DFT results

Q: What does vdW-DF3-opt2 give for LaCuAuGe2 (space group I-4m2, No. 119)?
A: The average volume per atom is 19.4 A^3/atom.

Q: What does MS-B86bl give for Hf3Zr3CN (space group P3, No. 143) (1 + 1 superlattice) (remark: doubtful: it includes the strain energy of another functional's geometry)?
A: The ΔEf is -0.67 eV atom⁻¹.

Q: What does hybrid DFT (HSE06) give for CaNi2GeSi (space group P4/nmm, No. 129)?
A: The theoretical band-gap energy is 0.00 eV.

Task: estimate the PET-OMat-S (machine-learned potential) result for MnFe2Ge (space group P4/mmm, No. 123).
Answer: average volume per atom 12.2 A^3/atom

Task: estimate the r2SCAN+D3(BJ) result for NbVSe4 (space group R3m) (2 + 2 superlattice).
Answer: average volume per atom 21.1 A^3/atom

Q: What does DFT (r2SCAN) give for HfTiGe (space group P4/nbm, No. 125) (2 + 2 superlattice)?
A: The average volume per atom is 17.7 A^3/atom.

Q: What does mBEEF give for Ag3Pt (space group Pm-3m) (remark: doubtful)?
A: The D(E) averaged from about 0.4 eV below to about 0.4 eV above EF is 0.277 states/eV per atom.

Task: estimate the MGGAC result for Ga2Al2N3P (space group R3m, No. 160).
Answer: theoretical band-gap energy 0.00 eV

Task: estimate the WC result for CaLaCu2Ge4 (space group Amm2, No. 38).
Answer: theoretical band-gap energy 0.00 eV

Q: What does DFT-PBEsol give for Fe6SiGe (space group P-4m2) (2 + 2 superlattice)?
A: The K0 is 183 GPa.

Q: What does DFT-PBEsol give for Ba4Cu3Ag3 (space group P2/m, No. 10) (1 + 1 superlattice)?
A: The average volume per atom is 29.6 A^3/atom.

Task: estimate the DFT-PBEsol result for In2SeS (space group P4/mmm, No. 123) (1 + 1 superlattice).
Answer: theoretical band-gap energy 0.00 eV